Simulation summary

formula; space group; system; functional; remark; result
α-alumina; R-3c, No. 167; In(Al) defect, net magnetization 1 μB (q = +1), 0 μB (q = 0); r2SCAN meta-GGA; "one charge would lose its carrier to a band; depends on the cell's size; from an extrapolated curve; such values missed their lab check"; "reorganization energy in charge state +1, from the optimized geometry of charge state 0 0.44 eV; dimensionless Huang–Rhys coupling constant S for the defect relaxing in charge state +1 from its charge 0 geometry 4.6"
amorphous Si2N2O with 1.7 NH2, 3.4 OH and 3.4 NH per nm²; -; reaction NH2* + H2S → SH* + NH3 (surface group's replacement), A_cell = 1.18 nm²; RPBE//r2SCAN+rVV10; "not checked against measurements; one patch of a glass that a learned potential made"; initial-state adsorption energy ΔE_ads (negative if energetically favourable) -0.01 eV
amorphous-phase Ga2O3; -; "O atom (bonded to 3 Ga; 2.59 Å from the defect) at an O vacancy with one H 2.6 Å away (charge -1; as H on metal; the missing O was bonded to 4 Ga; the metals nearest to the vacant site are Ga at 1.5 Å, Ga at 1.8 Å, Ga at 2.3 Å, Ga at 2.3 Å and Ga at 3.3 Å)"; HSE06 on r2SCAN geometries; "such values missed their lab check; a learned potential made the glass; metals trap two of the electrons"; oxygen-17 quadrupolar coupling C_Q 4.58 MHz
β-Si3N4(0001) with 6.0 NH2 and 6.0 NH per nm²; -; "C atom (in a molecule with no bond to the surface; bonded to 3 H and C; one of 3 alike) of intact adsorbed tBuCOOH, coverage 0.67 per nm²"; r2SCAN+rVV10; -; "carbon–hydrogen bond length 1.09 angstrom; d(C–C) 1.53 angstrom; Δz above the uppermost heavy atom of the adsorbate-free surface 2.7 angstrom"
gaseous SiCl2BrI; -; name: bromodichloroiodosilane; binary-encounter-Bethe (BEB) theory on G0W0 levels//ωB97X-D3(BJ); this method missed its lab check; maximum total EI cross section 18.8 Å²
AlF3 + CH3CH2OH → Al(CH3CH2O)F2 + HF (gas-phase protonolysis); -; -; collision-limit rate theory on PBE0-D3(BJ)//ωB97X-D3(BJ); "the same calculation in ωB97M-V missed its lab check on rates; no saddle was found, and the real rate may be far lower; the pair may be trapped as a complex"; "log10 k_∞ at 100 °C (upper limit, k_∞ in cm³ molecule⁻¹ s⁻¹) -14.9; log10 k_∞ at 200 °C (upper limit, k_∞ in cm³ molecule⁻¹ s⁻¹) -13.8; log10 k_∞ at 300 °C (upper limit, k_∞ in cm³ molecule⁻¹ s⁻¹) -13.0; log10 k_∞ at 400 °C (upper limit, k_∞ in cm³ molecule⁻¹ s⁻¹) -12.5"
MoO2Br2(ads) → MoO2Br(ads) + Br(ads) on Mo(321) at a NH precoverage of 12.6 nm⁻²; -; slab cell with a surface area of 1.11 nm²; RPBE//rev-vdW-DF2; "it may split as it lands; a ligand has nearly left the adsorbed molecule"; reaction barrier measured from the adsorbed reactant 0.00 eV
CuAu-type In0.5Ga0.5As; -; Au(Ga) defect, net magnetization 0 μB (q = 0), 1 μB (q = -1); DD-r2SCAN; "the spin is unsure; such values missed their lab check"; "vertical emission energy for radiative capture of an electron by the defect in charge state 0 0.24 eV; vertical absorption energy for exciting an electron from the defect at charge -1 to the conduction band 0.39 eV; vertical PL energy, valence band hole captured by the defect at q = -1 0.26 eV; vertical photoionization energy for hole emission from charge state 0 0.41 eV"
amorphous In-Ga-Zn oxide (In:Ga:Zn = 10:1:1); -; "O atom (bonded to 4 In; 3.48 Å from the defect) at interstitial H (charge +1; as a hydroxyl; nearest metals In at 2.7 Å, In at 2.7 Å, In at 2.7 Å, In at 3.2 Å and In at 3.2 Å)"; r2SCAN meta-GGA; "such values missed their lab check; a learned potential made the glass; the structure isn't a minimum in HSE06"; "oxygen-17 quadrupolar coupling C_Q 2.53 MHz; asymmetry parameter of the nuclear quadrupole interaction 0.45"
quartz (silica); P3221, No. 154; Ir(Si) defect, charge -2, spin 1/2, about C1 symmetry, nucleus: Si with 4 O at 1.58 to 1.64 Å, 3.04 Å from the atom with the most spin; HSE06 hybrid DFT; -; "net spin within the atom's Voronoi cell 0.001 electrons; d-projected spin magnetization within the atom's PAW sphere 0.002 electrons"
LiF (lithium fluoride); Fm-3m, No. 225; under uniaxial tension along [100], all other stress components relaxed; r2SCAN meta-GGA; past the first instability in r2SCAN; "transverse strain perpendicular to the loading direction and to [010] at 10% tensile strain -2.0 %; transverse strain perpendicular to the loading direction and to [010] at 12.5% tensile strain -2.4 %; transverse strain perpendicular to the loading direction and to [010] at 15% tensile strain -2.7 %; transverse strain perpendicular to the loading direction and to [010] at 17.5% tensile strain -3.0 %; transverse strain perpendicular to the loading direction and to [010] at 20% tensile strain -3.2 %; transverse strain perpendicular to the loading direction and to [010] at 22.5% tensile strain -3.4 %"
oxygen vacancy (V_O) in amorphous aluminum tin zinc oxide with Al:Sn:Zn = 1:2:4; -; mean value over the sites; HSE06 hybrid DFT; "a learned potential made the glass; not checked against measurements; in r2SCAN it would probably ionise first at most sites; a larger cell would probably lower r2SCAN's barrier at some sites"; lowest single-hop vacancy migration barrier, charge 0 1.48 eV
solid Hf(C5H9N2)4 (C5H9N2 has SMILES CC(=N)C=C(C)[NH-]); -; hypothetical P21/c molecular crystal with 8 formula units in the primitive cell, packing taken from the Zr analog; r2SCAN-D4//rev-vdW-DF2; the same calculation in rev-vdW-DF2 missed its lab check on differences between like compounds; "static energy of sublimation ΔE_sub, phonons and molecular vibrations excluded 154.7 kJ/mol; sublimation enthalpy at 298 K, estimated as the static lattice energy magnitude minus 2RT 149.7 kJ/mol; D4 London dispersion contribution to the sublimation energy (no vibrations) 101.6 kJ/mol"
breaking of the Ti-O bond in a cluster model of TiO2, TiF3-OTi(OH)3, on reaction with OH⁻ in the aqueous phase; -; hydrolysis in 1 M etchant with 3 extra explicit solvent waters; r2SCAN-D4/SMD//B3LYP-D4; "this method missed its lab check; the change with temperature is unreliable; rough, as its top isn't a saddle; the metal has fewer neighbors than in many solids, so may react far more easily than its film; the metal may hold too few waters; ωB97M-V's barriers on metals are below measured ones; forms with a further bridge, which can be much lower, were left out"; log₁₀(k_TST/s⁻¹) per bond (80 °C, [etchant] = 1 M) 8.2
ferroelectric orthorhombic hafnium oxide; -; C(O)-N(O), minimum-energy configuration at every charge state; r2SCAN meta-GGA; "its two charges lie on unlike sites or axes; not checked against measurements"; "transition level (3+/+) above E_v 2.05 eV; pressure coefficient of the (+3/+1) charge transition level with respect to the valence band edge -7 meV/GPa; ∂(E_CBM − ε(+3/+1))/∂P 18 meV/GPa"
amorphous In-Ga-Zn-O (In:Ga:Zn = 2:3:1); -; "In atom (bonded to 5 O; 1.96 Å from the defect) at an O vacancy (charge +2; the missing O was bonded to 4 In; nearest metals In at 2.0 Å, In at 2.3 Å, In at 2.3 Å, In at 2.4 Å and Ga at 3.8 Å)"; r2SCAN meta-GGA; "such values missed their lab check, which had only other elements; a learned potential made the glass; includes a lasting rearrangement of the glass; the sign means little, as η is near 1"; "QCC C_Q for In-115 -143 MHz; asymmetry parameter of the nuclear quadrupole interaction 0.99"
Si(110) covered with hydrogen except at the reacting site; -; band of the symmetric Ge-H stretch of GeH3 bonded to Ge (2 modes per cell) at the reacting site after the step Ge2H6(g) → GeH3* + GeH3* (at two bonded surface atoms (bare Ge and bare Ge)), 1.3 nm² per periodic cell; rev-vdW-DF2; the product may have lower forms; mean length of the bonds involved in the stretch 1.544 angstrom
Al–N(CH3)2 bond scission in adsorbed Al(N(CH3)2)2(EtCp) giving Al(N(CH3)2)(EtCp)* + N(CH3)2* on NiAl(100) with Al termination; -; -; rev-vdW-DF2; this method missed its lab check; saddle-point energy with respect to the gaseous reactant -3.44 eV
GaAs (gallium arsenide); -; Ga(As)-N(As), charge 0, spin 1, about Cs symmetry, nucleus: As with 4 Ga at 2.45 to 2.47 Å, 4.02 Å from the atom with the most spin, mean of 2 alike, the higher in isotropic coupling's size of 2 such; DD-PBE0 on HSE06 geometries; "the ground state is unsure; the isotropic part lacks core polarization"; "A_iso(⁷⁵As) 22.0 MHz; ⁷⁵As anisotropic hyperfine constant b (A∥ = a + 2b) 8.87 MHz"
clean (10-10)-oriented AlN surface; -; "F atom (in C5H2F5O2; bonded to C, and to Al of the surface) of reacted hexafluoroacetylacetone (enol) (split into C5H2F5O2 (on Al and N) and F (on Al)), adsorbate coverage of 1.08 per nm²"; r2SCAN ΔSCF on r2SCAN+rVV10 geometries; "its lab check passed, but had no case like this; other products may be lower"; BE(F 1s) relative to E_vac of the surface prior to adsorption (single-line experimental calibration) 693.13 eV
hydroxylated hexagonal La2O3(0001) surface at a coverage of 10.0 OH nm⁻²; -; "surface O atom (bonded to O and 5 La; 3.4 Å below the adsorbate-free surface's top heavy atom) beside reacted Cl2 (split into 2 × Cl (on La)), adsorbate coverage of 0.83 per nm²"; r2SCAN+rVV10; "one of several forms of this termination; the surface is metastable, as it has a lower form; other products may be lower"; "d(O–O) 1.47 angstrom; distance from O to its nearest bonded La neighbour 2.57 angstrom; longest O–La bond length 3.07 angstrom"
H_i in a-In-Sn-Zn-O (In:Sn:Zn = 1:1:1); -; mean value over the sites; HSE06 hybrid DFT; "a learned potential made the glass; not checked against measurements; the RPA puts such levels lower in energy"; energy below the CB edge at which the +1 and -1 charge states have equal formation energies (only the hydride counted for -1) -1.24 eV
amorphous oxide of Ga and Zn in the atomic ratio 1:1; -; "Zn atom (neighbours O at 1.92, 1.98, 2.05 and 2.17 Å; nearest metal Ga at 2.82 Å; 2.34 Å from the defect) at an O vacancy with one H 2.5 Å away (charge 0; as H on metal; the missing O was bonded to 1 Ga and 2 Zn; the metals nearest to the vacant site are Ga at 1.6 Å, Zn at 1.7 Å, Zn at 2.3 Å, Ga at 3.2 Å and Ga at 3.4 Å)"; HSE06 on r2SCAN geometries; "not checked against measurements; a learned potential made the glass; the isotropic part lacks core polarization; this form is never the stable one in HSE06"; "⁶⁷Zn isotropic hyperfine parameter A_iso -3.5 MHz; smallest-magnitude ⁶⁷Zn A-tensor principal component -2.2 MHz; intermediate-magnitude principal component of the zinc-67 hyperfine interaction -4.0 MHz; largest-magnitude principal component of the zinc-67 hyperfine interaction -4.2 MHz"
HfZrO4; Pc; Ta on Hf's site next to a vacancy of O, polar orthorhombic phase, Hf and Zr in alternate (001) planes, charge 0, spin 1/2, on the O site with 2 Hf and 2 Zr at a mean 2.19 Å, about C1 symmetry, nucleus: Hf with 6 O at 2.02 to 2.23 Å, 3.52 Å from the atom with the most spin; HSE06 hybrid DFT; -; "net spin within the atom's Voronoi cell 0.010 electrons; d-projected spin magnetization within the atom's PAW sphere 0.010 electrons"
ZnF2(110) surface; -; reaction Zn(CF3COO)* + F* + CF3COOH(g) → Zn(CF3COO)2* + HF(g) at a top Zn atom (originally bonded to 5 F), 1.65 nm² slab cell; ωB97M-V//r2SCAN+rVV10; "not checked against measurements; a state may be metastable"; reaction energy for uptake of the ligand -0.08 eV
interstitial oxygen near the interface between amorphous Al2O3 and bixbyite In2O3(001); -; in a-Al2O3 2.7 Å from interface 2, nearest neighbours 1 Al + 1 In + 1 O when q = +2, 2 Al + 2 In when q = -2; HISS; "one site in one model; includes a wider rearrangement of the stack; the defect moves or rebonds away from this site; not converged with the cell's size; its depth differs with its charge; the same calculation in HSE06 missed its lab check"; E_V-referenced ε(0/-2) of bixbyite In2O3 3.08 eV
amorphous In-Ga-Zn-O (In:Ga:Zn = 2:1:2); -; "O atom (bonded to 2 In, 1 Ga and 1 Zn; 3.84 Å from the defect) at an O vacancy (charge 0; the missing O was bonded to 2 In and 1 Zn; nearest metals In at 1.9 Å, Zn at 2.3 Å, Zn at 2.6 Å, In at 2.7 Å and Zn at 3.2 Å)"; r2SCAN meta-GGA; "such values missed their lab check; a learned potential made the glass; it may ionize in a larger cell"; "oxygen-17 quadrupolar coupling C_Q -1.61 MHz; asymmetry parameter of the nuclear quadrupole interaction 0.12"
GaN (gallium nitride); -; Sc(Ga)-V(Ga), charge 0, spin 3/2, about Cs symmetry, nucleus: Ga with 4 N at 1.93 to 1.94 Å, 1.94 Å from the atom with the most spin, mean of 2 alike; HSE06 hybrid DFT; the isotropic part lacks core polarization; "⁶⁹Ga isotropic hyperfine coupling -32.0 MHz; ⁶⁹Ga anisotropic hyperfine parameter b (A∥ = a + 2b) 1.24 MHz"
4H-silicon carbide; -; Ti(Si)-C(i), 4H polytype, charge +1, spin 1/2, on the quasi-cubic site of Si, about Cs symmetry, nucleus: C with 1 C at 1.29 Å, 2 Si at 1.89 Å and 1 Ti at 2.31 Å, with the most spin; PBEsol on HSE06 geometries; this charge is never the stable one; "¹³C Fermi contact term a 21.8 MHz; ¹³C anisotropic hyperfine parameter b (A∥ = a + 2b) 22.7 MHz; net spin within the atom's Voronoi cell 0.245 electrons"
RuCl2(CO)3 + N2H4 → Ru(NH2NH)Cl(CO)3 + HCl (gas-phase protonolysis); -; -; transition-state theory with Eckart tunneling on r2SCAN-D4//ωB97X-D3(BJ); "the same calculation in ωB97M-V missed its lab check on rates; overstated, as the saddle lies below the reactants; the pair may be trapped as a complex"; "decadic logarithm of the reaction rate constant in cm³ per molecule per second at 100 °C in the high-pressure limit -9.7; decadic logarithm of the reaction rate constant in cm³ per molecule per second at 200 °C in the high-pressure limit -10.6; decadic logarithm of the reaction rate constant in cm³ per molecule per second at 300 °C in the high-pressure limit -11.3; decadic logarithm of the reaction rate constant in cm³ per molecule per second at 400 °C in the high-pressure limit -11.7"
(2×2)-reconstructed InP(100) surface with singly H-capped P dimers; -; etch step *PH + HCl(g) → Cl (on 2 In) + *PH-H (HCl splitting its H-Cl bond), 1.39 nm² slab cell; HSE06-D3(BJ)//r2SCAN+rVV10; not checked against measurements; "initial-state adsorption energy E_ads (negative values indicate binding) -0.44 eV; reaction energy referenced to the separated reactants -0.95 eV"
a-InGaZnO4 (6.9 OH/nm²); -; "band of the bend of OH bonded to two Zn (the lower in wavenumber of 2 such; one mode per cell) at the reacting site after the step O-HfCl3* + H2O → O-HfCl2(OH)* + HCl (earlier: HfCl4 binds at O-H and loses Cl as HCl), 1.2 nm² per periodic cell"; rev-vdW-DF2; "not checked against measurements; one small patch, and a learned potential made the glass; other bonds also changed, which the equation doesn't show; the product may have lower forms; less sure, as it couples to atoms that were held"; absolute IR intensity A per cell (E-field perpendicular to the surface) 0.7 km/mol